At the PET-OMat-S (machine-learned potential) level, intermetallic Fe₂Pt₇ (space group P-62m, no. 189) shows a minimum optical phonon frequency ω_min at the Γ point (imaginary modes negative) of 62.80 cm^-1.
According to GGA-PBEsol, the niobium silicide Nb₈Si (space group I4/mmm, no. 139) has a minimum optical phonon frequency ω_min at the Γ point (imaginary modes negative) of 77.68 cm^-1.
According to PET-OMat-S (machine-learned potential), the hafnium tin platinum sulfide HfSnPt₂S₈ (space group C2/m, no. 12) has a minimum optical phonon frequency ω_min at the Γ point (imaginary modes negative) of -53.74 cm^-1.
According to GGA-PBEsol, intermetallic HfAu₂ (space group I4/mmm, no. 139) has a minimum optical phonon frequency ω_min at the Γ point (imaginary modes negative) of 98.61 cm^-1.
According to PET-OMat-S (machine-learned potential), UNi5 (space group F-43m) (+1.5% biaxial strain in the (111) plane) has a minimum optical phonon frequency ω_min at the Γ point (imaginary modes negative) of 66.36 cm^-1.
According to PET-OMat-S (machine-learned potential), InAl₃BN₅ (space group Cm, no. 8) has a minimum optical phonon frequency ω_min at the Γ point (imaginary modes negative) of -278.1 cm^-1.
According to HSE06, intermetallic Ir₈Pt (space group I4/mmm, no. 139) has a minimum optical phonon frequency ω_min at the Γ point (imaginary modes negative) of 115.5 cm^-1.
According to GGA-PBEsol, the lithium zinc aluminum oxide LiZn₂AlO₄ (space group I-42m, no. 121) has a minimum optical phonon frequency ω_min at the Γ point (imaginary modes negative) of 155.4 cm^-1, an average electronic part of the relative permittivity of 3.597, a mean long-wavelength refractive index of 1.897 and a refractive index difference ne − no of -0.003.
According to GGA-PBEsol, In₃PAsSb (space group P3m1, no. 156) has a minimum optical phonon frequency ω_min at the Γ point (imaginary modes negative) of 30.83 cm^-1.
According to GGA-PBEsol, the calcium scandium oxide Ca₂Sc₃O₆ (space group C2/m, no. 12) has a minimum optical phonon frequency ω_min at the Γ point (imaginary modes negative) of 167.2 cm^-1.
At the SevenNet-l3i5 (machine-learned potential) level, V₃Si₂C₂N₃ (space group R3m, no. 160) shows a minimum optical phonon frequency ω_min at the Γ point (imaginary modes negative) of -328.5 cm^-1.
At the PET-OMat-S (machine-learned potential) level, the zirconium ruthenium silicide ZrRu₆Si₅ (space group Cmmm, no. 65) shows a minimum optical phonon frequency ω_min at the Γ point (imaginary modes negative) of 74.58 cm^-1.
At the MACE-MPA-0 (machine-learned potential) level, intermetallic Ca₂PdAu₃In₂ (space group P3m1, no. 156) shows a minimum optical phonon frequency ω_min at the Γ point (imaginary modes negative) of 40.69 cm^-1.
According to GGA-PBEsol, Zn₂STe (space group R3m, no. 160) has a minimum optical phonon frequency ω_min at the Γ point (imaginary modes negative) of 48.65 cm^-1.
According to HSE06+D3(BJ), C6H13ClN2 (space group Cmc21) (at 2 GPa) has a minimum optical phonon frequency ω_min at the Γ point (imaginary modes negative) of 43.63 cm^-1.
At the SevenNet-l3i5 (machine-learned potential) level, Ta2V3N5 (space group P-6m2) shows a minimum optical phonon frequency ω_min at the Γ point (imaginary modes negative) of 29.11 cm^-1.
According to SevenNet-l3i5 (machine-learned potential), the yttrium aluminum gallium nitride YAl₂GaN₄ (space group Cmmm, no. 65) has a minimum optical phonon frequency ω_min at the Γ point (imaginary modes negative) of -122.7 cm^-1.
According to PET-OMat-S (machine-learned potential), intermetallic Ni₂BiCuIn₈ (space group P422, no. 89) has a minimum optical phonon frequency ω_min at the Γ point (imaginary modes negative) of -65.78 cm^-1.
According to GGA-PBEsol, SrCa3Cu4 (space group P3m1) has a minimum optical phonon frequency ω_min at the Γ point (imaginary modes negative) of 25.63 cm^-1.
According to GGA-PBEsol, intermetallic Pt₃CuAl₂ (space group P3m1, no. 156) has a minimum optical phonon frequency ω_min at the Γ point (imaginary modes negative) of 41.17 cm^-1.
According to BLYP, the lutetium oxide Lu₂O (space group P-3m1, no. 164) has a minimum optical phonon frequency ω_min at the Γ point (imaginary modes negative) of 72.10 cm^-1.
According to GGA-PBEsol, intermetallic Ti₆RuPd (space group Pm-3, no. 200) has a minimum optical phonon frequency ω_min at the Γ point (imaginary modes negative) of 51.09 cm^-1.
According to GFN1-xTB (tight binding), the tungsten zirconium selenide WZrSe₄ (space group Cmm2, no. 35) (remark: doubtful: it relaxed to a cell whose proportions differ from the given one's by over 8%) has a minimum optical phonon frequency ω_min at the Γ point (imaginary modes negative) of 77.97 cm^-1.
At the PET-OMat-S+D3(BJ) (machine-learned potential) level, C₁₈H₁₀Te₄ (space group P-1, no. 2) (at 3 GPa) shows a minimum optical phonon frequency ω_min at the Γ point (imaginary modes negative) of 39.27 cm^-1.
At the PET-MAD-S 1.6+D3(BJ) (machine-learned potential) level, RbTlSc2S4 (space group P-6m2) shows a minimum optical phonon frequency ω_min at the Γ point (imaginary modes negative) of 42.32 cm^-1.
At the PET-OMat-S (machine-learned potential) level, Zn6S3Se2Te (space group R3m) shows a minimum optical phonon frequency ω_min at the Γ point (imaginary modes negative) of 30.69 cm^-1.
At the MACE-MPA-0 (machine-learned potential) level, sodium monouranate (space group Cmmm, no. 65) shows a minimum optical phonon frequency ω_min at the Γ point (imaginary modes negative) of 65.30 cm^-1.
According to SevenNet-0 (machine-learned potential), Hf3TiO2 (space group C2/m) has a minimum optical phonon frequency ω_min at the Γ point (imaginary modes negative) of -131.9 cm^-1.
At the r²SCAN level, K₂TeCl₄I₂ (space group I4/m, no. 87) shows a minimum optical phonon frequency ω_min at the Γ point (imaginary modes negative) of 29.60 cm^-1.
According to PET-OMat-S (machine-learned potential), Ga₄Sb₃N (space group Pm-3m, no. 221) has a minimum optical phonon frequency ω_min at the Γ point (imaginary modes negative) of -245.8 cm^-1.
According to PET-MAD-S 1.6 (machine-learned potential), Cu₂AlGaSSe₃ (space group P1, no. 1) has a minimum optical phonon frequency ω_min at the Γ point (imaginary modes negative) of 60.28 cm^-1.
According to MACE-MPA-0 (machine-learned potential), the strontium titanium oxide Sr₄Ti₄O₁₁ (space group Amm2, no. 38) has a minimum optical phonon frequency ω_min at the Γ point (imaginary modes negative) of 17.56 cm^-1.